Calculated properties

Q: What does r²SCAN with spin–orbit coupling give for ZrVGe (space group P4/nmm)?
A: The magnetocrystalline anisotropy constant is 0.063 MJ/m³ and the magnetocrystalline energy is 0.020 meV per magnetic atom.

Q: What does r²SCAN with spin–orbit coupling give for TaCrPt₂ (space group P4/mmm, tetragonal)?
A: The magnetocrystalline anisotropy constant is 1.60 MJ/m³, the magnetocrystalline energy is 0.60 meV per magnetic atom, the μ₀H_K is 9.0 T, the hardness parameter κ is 3.16 and the upper limit of the energy product is 40 kJ/m³.

Q: What does r²SCAN with spin–orbit coupling give for FePd₃Pt₁₂ (space group P4/mmm, tetragonal)?
A: The magnetocrystalline anisotropy constant is -0.86 MJ/m³ and the magnetocrystalline energy is -1.3 meV per magnetic atom.

Q: What does r²SCAN with spin–orbit coupling give for Co₃Ir₂ (space group R3̄m, rhombohedral)?
A: The magnetocrystalline anisotropy constant is 3.47 MJ/m³, the magnetocrystalline energy is 0.45 meV per magnetic atom, the μ₀H_K is 6.6 T, the hardness parameter κ is 1.58 and the upper limit of the energy product is 347 kJ/m³.

Q: What does r²SCAN with spin–orbit coupling give for MnFe14Co (space group Cmmm)?
A: The magnetocrystalline anisotropy constant is 0.038 MJ/m³, the magnetocrystalline energy is 0.0028 meV per magnetic atom, the μ₀H_K is 0.036 T, the hardness parameter κ is 0.08 and the upper limit of the energy product is 74 kJ/m³.

Q: What does r²SCAN with spin–orbit coupling give for Hf₂CrPt₉ (space group P4/mmm, tetragonal)?
A: The magnetocrystalline anisotropy constant is -0.79 MJ/m³ and the magnetocrystalline energy is -0.93 meV per magnetic atom.

Task: estimate the r²SCAN with spin–orbit coupling result for Y2TiCo2 (space group Immm).
Answer: magnetocrystalline anisotropy constant 0.11 MJ/m³ and magnetocrystalline energy 0.023 meV per magnetic atom

Task: estimate the r²SCAN with spin–orbit coupling result for MoFeNi₂ (space group I4/mmm, tetragonal).
Answer: magnetocrystalline anisotropy constant 1.72 MJ/m³, magnetocrystalline energy 0.51 meV per magnetic atom, μ₀H_K 10 T, hardness parameter κ 3.45 and upper limit of the energy product 36 kJ/m³

Q: What does r²SCAN with spin–orbit coupling give for Fe₃Pd₄Pt (space group Pmma, orthorhombic)?
A: The magnetocrystalline anisotropy constant is 0.14 MJ/m³, the magnetocrystalline energy is 0.032 meV per magnetic atom, the μ₀H_K is 0.30 T, the hardness parameter κ is 0.36 and the upper limit of the energy product is 205 kJ/m³.

Q: What does r²SCAN with spin–orbit coupling give for Ni₅Rh₂ (space group C2/c, monoclinic)?
A: The magnetocrystalline anisotropy constant is 0.28 MJ/m³, the magnetocrystalline energy is 0.020 meV per magnetic atom, the μ₀H_K is 0.80 T, the hardness parameter κ is 0.68 and the upper limit of the energy product is 152 kJ/m³.

Q: What does r²SCAN with spin–orbit coupling give for LiCo₆P₄ (space group P6̄m2, hexagonal)?
A: The magnetocrystalline anisotropy constant is 0.050 MJ/m³ and the magnetocrystalline energy is 0.013 meV per magnetic atom.

Q: What does r²SCAN with spin–orbit coupling give for SrCo₂Sb₂ (space group I4/mmm, tetragonal)?
A: The magnetocrystalline anisotropy constant is -0.21 MJ/m³ and the magnetocrystalline energy is -0.071 meV per magnetic atom.

Q: What does r²SCAN with spin–orbit coupling give for V₃Pd₂ (space group I4/mmm, tetragonal)?
A: The magnetocrystalline anisotropy constant is 0.22 MJ/m³ and the magnetocrystalline energy is 0.048 meV per magnetic atom.

Q: What does r²SCAN with spin–orbit coupling give for HfMnAu₆ (space group C2/m, monoclinic)?
A: The magnetocrystalline anisotropy constant is 0.16 MJ/m³, the magnetocrystalline energy is 0.14 meV per magnetic atom and the μ₀H_K is 1.1 T.

Task: estimate the r²SCAN with spin–orbit coupling result for VCrAl (space group P3m1, trigonal).
Answer: magnetocrystalline anisotropy constant -0.11 MJ/m³ and magnetocrystalline energy -0.014 meV per magnetic atom

Q: What does r²SCAN with spin–orbit coupling give for Fe3Sn2Ge (space group P6/mmm)?
A: The magnetocrystalline anisotropy constant is 0.074 MJ/m³ and the magnetocrystalline energy is 0.016 meV per magnetic atom.

Task: estimate the r²SCAN with spin–orbit coupling result for CoInTaS3 (space group P21/m).
Answer: magnetocrystalline anisotropy constant 0.36 MJ/m³ and magnetocrystalline energy 0.28 meV per magnetic atom

Task: estimate the r²SCAN with spin–orbit coupling result for MnNiGe (space group P4/nmm, tetragonal).
Answer: magnetocrystalline anisotropy constant -0.11 MJ/m³ and magnetocrystalline energy -0.029 meV per magnetic atom

Q: What does r²SCAN with spin–orbit coupling give for TaNi₁₂Ga₃ (space group P4/mmm, tetragonal)?
A: The magnetocrystalline anisotropy constant is 0.18 MJ/m³ and the magnetocrystalline energy is 0.041 meV per magnetic atom.

Q: What does r²SCAN with spin–orbit coupling give for Ni₁₄AlP (space group P4/mmm, tetragonal)?
A: The magnetocrystalline anisotropy constant is -0.071 MJ/m³ and the magnetocrystalline energy is -0.0062 meV per magnetic atom.

Q: What does r²SCAN with spin–orbit coupling give for NaLaEuF6 (space group P3)?
A: The magnetocrystalline anisotropy constant is -0.15 MJ/m³ and the magnetocrystalline energy is -0.12 meV per magnetic atom.

Q: What does r²SCAN with spin–orbit coupling give for Mn₄CoRu (space group Cmmm, orthorhombic)?
A: The magnetocrystalline anisotropy constant is 0.074 MJ/m³ and the magnetocrystalline energy is 0.0073 meV per magnetic atom.

Task: estimate the r²SCAN with spin–orbit coupling result for Nb₂Co₃Rh₃ (space group Pmmm, orthorhombic).
Answer: magnetocrystalline anisotropy constant 0.15 MJ/m³, magnetocrystalline energy 0.033 meV per magnetic atom, μ₀H_K 0.99 T, hardness parameter κ 1.15 and upper limit of the energy product 27 kJ/m³

Task: estimate the r²SCAN with spin–orbit coupling result for Ni₂Zn (space group P2/m, monoclinic).
Answer: magnetocrystalline anisotropy constant 0.081 MJ/m³, magnetocrystalline energy 0.017 meV per magnetic atom, μ₀H_K 0.92 T and hardness parameter κ 1.44

Q: What does r²SCAN with spin–orbit coupling give for V₂CoRh (space group P4/mmm, tetragonal)?
A: The magnetocrystalline anisotropy constant is 0.26 MJ/m³ and the magnetocrystalline energy is 0.080 meV per magnetic atom.

Task: estimate the r²SCAN with spin–orbit coupling result for BaY₂MnS₅ (space group I4/mcm, tetragonal).
Answer: magnetocrystalline anisotropy constant 0.023 MJ/m³ and magnetocrystalline energy 0.030 meV per magnetic atom

Task: estimate the r²SCAN with spin–orbit coupling result for LiVSi₂O₆ clinopyroxene (space group C2/c, monoclinic).
Answer: magnetocrystalline anisotropy constant 0.0089 MJ/m³ and magnetocrystalline energy 0.0057 meV per magnetic atom

Task: estimate the r²SCAN with spin–orbit coupling result for NiCu (space group P4/nmm, tetragonal).
Answer: magnetocrystalline anisotropy constant -0.19 MJ/m³

Task: estimate the r²SCAN with spin–orbit coupling result for V₂Fe₃Si (space group P6₃/mmc, hexagonal).
Answer: magnetocrystalline anisotropy constant -0.16 MJ/m³ and magnetocrystalline energy -0.015 meV per magnetic atom

Task: estimate the r²SCAN with spin–orbit coupling result for KFeTiS3 (space group Cmcm).
Answer: magnetocrystalline anisotropy constant 0.11 MJ/m³ and magnetocrystalline energy 0.088 meV per magnetic atom

Q: What does r²SCAN with spin–orbit coupling give for TiW₃Fe₈ (space group P3m1, trigonal)?
A: The magnetocrystalline anisotropy constant is -0.45 MJ/m³ and the magnetocrystalline energy is -0.054 meV per magnetic atom.

Task: estimate the r²SCAN with spin–orbit coupling result for Mn₄SnH₂Si₄B₂O₁₈ (space group P1̄, triclinic).
Answer: magnetocrystalline anisotropy constant 0.030 MJ/m³ and magnetocrystalline energy 0.016 meV per magnetic atom